First-principles data

BaNiCuAl₅ (space group Imm2, orthorhombic) by DFT-r2SCAN -> interband imaginary permittivity ε″ at 0.5 eV 39, interband imaginary permittivity ε″ at 0.75 eV 28, interband imaginary permittivity ε″ at 1 eV 24, interband imaginary permittivity ε″ at 1.25 eV 22, interband imaginary permittivity ε″ at 1.5 eV 20, interband imaginary permittivity ε″ at 2 eV 24
Y₆P₂TeSe₃ (space group C2/m, monoclinic) by DFT-r2SCAN -> interband imaginary permittivity ε″ at 3 eV 3.2, interband imaginary permittivity ε″ at 5 eV 8.3
NaCl-type dysprosium phosphide by DFT-r2SCAN -> interband imaginary permittivity ε″ at 3 eV 8.7, interband imaginary permittivity ε″ at 5 eV 8.7
YRu₂Al₁₀ (space group Cmcm, orthorhombic) by DFT-r2SCAN -> interband imaginary permittivity ε″ at 0.5 eV 44, interband imaginary permittivity ε″ at 0.75 eV 38, interband imaginary permittivity ε″ at 1 eV 31, interband imaginary permittivity ε″ at 1.25 eV 28, interband imaginary permittivity ε″ at 1.5 eV 26, interband imaginary permittivity ε″ at 2 eV 35
La₂RhAu₃Zn₄ (space group P4̄m2, tetragonal) by DFT-r2SCAN -> interband imaginary permittivity ε″ at 0.5 eV 109, interband imaginary permittivity ε″ at 0.75 eV 69, interband imaginary permittivity ε″ at 1 eV 42, interband imaginary permittivity ε″ at 1.25 eV 25, interband imaginary permittivity ε″ at 1.5 eV 16, interband imaginary permittivity ε″ at 2 eV 13
Mg2TiZn6 (space group P6/mmm) by DFT-r2SCAN -> interband imaginary permittivity ε″ at 0.5 eV 68, interband imaginary permittivity ε″ at 0.75 eV 57, interband imaginary permittivity ε″ at 1 eV 38, interband imaginary permittivity ε″ at 1.25 eV 46, interband imaginary permittivity ε″ at 1.5 eV 42, interband imaginary permittivity ε″ at 2 eV 26
ScZn₂ (space group P6₃/mmc, hexagonal) by DFT-r2SCAN -> interband imaginary permittivity ε″ at 3 eV 8.7, interband imaginary permittivity ε″ at 5 eV 15
SrHfP₂ (space group R3m, rhombohedral) by DFT-r2SCAN -> interband imaginary permittivity ε″ at 3 eV 6.2, interband imaginary permittivity ε″ at 5 eV 9.2
CrRh5Zn2 (space group I4/mmm) by DFT-r2SCAN -> interband imaginary permittivity ε″ at 3 eV 17, interband imaginary permittivity ε″ at 5 eV 5.5
Sc₂IrAuC (space group P4/mmm, tetragonal) by DFT-r2SCAN -> interband imaginary permittivity ε″ at 3 eV 8.8, interband imaginary permittivity ε″ at 5 eV 10
Hf₄CN (space group Imma, orthorhombic) by DFT-r2SCAN -> interband imaginary permittivity ε″ at 0.5 eV 50, interband imaginary permittivity ε″ at 0.75 eV 50, interband imaginary permittivity ε″ at 1 eV 33, interband imaginary permittivity ε″ at 1.25 eV 24, interband imaginary permittivity ε″ at 1.5 eV 19, interband imaginary permittivity ε″ at 2 eV 16
YAgAu₂Al₂ (space group P3̄m1, trigonal) by DFT-r2SCAN -> interband imaginary permittivity ε″ at 0.5 eV 58, interband imaginary permittivity ε″ at 0.75 eV 50, interband imaginary permittivity ε″ at 1 eV 27, interband imaginary permittivity ε″ at 1.25 eV 18, interband imaginary permittivity ε″ at 1.5 eV 19, interband imaginary permittivity ε″ at 2 eV 11
RhPdGe₂ (space group Pmn2₁, orthorhombic) by DFT-r2SCAN -> interband imaginary permittivity ε″ at 3 eV 17, interband imaginary permittivity ε″ at 5 eV 12
Sc3PS2 (space group Immm) by DFT-r2SCAN -> interband imaginary permittivity ε″ at 0.5 eV 14, interband imaginary permittivity ε″ at 0.75 eV 13, interband imaginary permittivity ε″ at 1 eV 4.0, interband imaginary permittivity ε″ at 1.25 eV 2.3, interband imaginary permittivity ε″ at 1.5 eV 1.8, interband imaginary permittivity ε″ at 2 eV 2.0
TiMnFe₂ (space group P4/mmm, tetragonal) by DFT-r2SCAN -> interband imaginary permittivity ε″ at 3 eV 18, interband imaginary permittivity ε″ at 5 eV 8.5
Sc₄AuC₂As (space group P6̄m2, hexagonal) by DFT-r2SCAN -> interband imaginary permittivity ε″ at 0.5 eV 17, interband imaginary permittivity ε″ at 0.75 eV 14, interband imaginary permittivity ε″ at 1 eV 12, interband imaginary permittivity ε″ at 1.25 eV 8.4, interband imaginary permittivity ε″ at 1.5 eV 5.5, interband imaginary permittivity ε″ at 2 eV 22